* HfTiAsP in P-3m1, Sb substituting for As, 1 in 8: r2SCAN meta-GGA ΔE<sub>sub</sub> 1.16 eV
* alpha-tin in Fd-3m, Se<sub>Sn</sub> center, 1 in 32: TM (remark: doubtful: it includes the strain energy of another functional's geometry) ΔE<sub>sub</sub> 0.63 eV
* HfSn<sub>3</sub>O<sub>8</sub> in Cm, Sb<sub>Sn</sub> center (site 1 of 3), 1 in 9: PET-OMat-S (machine-learned potential) ΔE<sub>sub</sub> 1.12 eV
* K<sub>2</sub>TlInO<sub>4</sub> in P2/m, Cd<sub>Tl</sub> center, 1 in 6: DFT (PBEsol) ΔE<sub>sub</sub> 0.63 eV
* Sc<sub>4</sub>SbTe<sub>3</sub> in Cmmm, Bi<sub>Sb</sub> center, 1 in 4: r²SCAN+SOC (remark: doubtful: it includes the strain energy of another functional's geometry) ΔE<sub>sub</sub> 0.78 eV
* Mg2AuAg in Fm-3m, Cd substituting for Au, 1 in 16: r2SCAN meta-GGA (remark: doubtful) ΔE<sub>sub</sub> 1.17 eV
* Hf<sub>4</sub>FeCu<sub>3</sub> in Pmmm, Cd<sub>Cu</sub> center (next to 4 Cu, 2 Fe and 8 Hf), 1 in 12: MS1 (remark: doubtful: it includes the strain energy of another functional's geometry) ΔE<sub>sub</sub> 0.83 eV
* Na<sub>2</sub>CoF<sub>2</sub>Cl<sub>2</sub> in C2/m, S<sub>Cl</sub> center, 1 in 8: DFT (PBEsol) ΔE<sub>sub</sub> 1.59 eV
* TiTa3Mo4 in P4/mmm, Hf substituting for Ta (site 2 of 3), 1 in 12: r2SCAN meta-GGA ΔE<sub>sub</sub> 0.64 eV
* CV<sub>2</sub> in P-3m1, Sn<sub>V</sub> center, 1 in 18: r2SCAN meta-GGA ΔE<sub>sub</sub> 3.29 eV
* VW<sub>4</sub>CN<sub>4</sub> in P3m1, F<sub>N</sub> center (site 4 of 4), 1 in 16: HSE06 hybrid DFT (remark: doubtful: it includes the strain energy of another functional's geometry) ΔE<sub>sub</sub> 1.29 eV
* Cu<sub>2</sub>ZnSiS<sub>2</sub>Te<sub>2</sub> in C2, As<sub>S</sub> center, 1 in 8: MACE-MPA-0 (machine-learned potential) ΔE<sub>sub</sub> 1.03 eV
* iridium diphosphide (IrP<sub>2</sub>) in P2<sub>1</sub>/c, Fe<sub>Ir</sub> center, 1 in 12: r²SCAN+rVV10 ΔE<sub>sub</sub> 1.89 eV
* Mn<sub>2</sub>FeCoN<sub>4</sub> in I-4, Cu<sub>Co</sub> center, 1 in 4: PET-OMat-S (machine-learned potential) ΔE<sub>sub</sub> 1.00 eV
* Hf3S5Te in P3m1, I substituting for S (site 3 of 5), 1 in 20: rVV10 ΔE<sub>sub</sub> 0.97 eV
* CoSb2-type iridium pernitride, Be<sub>N</sub> center (site 1 of 2), 1 in 24: DFT-LDA (remark: doubtful: it includes the strain energy of another functional's geometry) ΔE<sub>sub</sub> 2.10 eV